DFT results

orthorhombic PdAuSn8 (C222, No. 21)
functional: vdW-DF-cx
density of states within about 0.2 eV of the Fermi level: 0.382 states/eV per atom